- reaction Rh(chd)* + O* → Rh* + cyclo[CH(O)CH2CH2CHCHCH]* on Rh(111), chd: 1,3-cyclohexadiene: harmonic transition-state theory on RPBE//rev-vdW-DF2 (remark: the saddle is only one stage's, and another may be higher; DFT didn't follow the whole path) log10 of the forward rate constant in s⁻¹ (200 °C, per site at unit coverages) -12.1, log10 of the forward rate constant in s⁻¹ (300 °C, per site at unit coverages) -7.9, log10 of the forward rate constant in s⁻¹ (400 °C, per site at unit coverages) -5.0, log10 of the backward rate constant in s⁻¹ (300 °C, per site at unit coverages) 4.4
- the reaction BH2Cl* → BH2* + Cl* on Ru(0001): harmonic transition-state theory on RPBE//rev-vdW-DF2 log10 of the forward rate constant in s⁻¹ (200 °C) 9.3, log10 of the forward rate constant in s⁻¹ (300 °C) 10.0, log10 of the forward rate constant in s⁻¹ (400 °C) 10.4, log10 of the backward rate constant in s⁻¹ (300 °C, per site at unit coverages) 7.1, log10 of the reaction probability per collision from the gas (300 °C) 0.0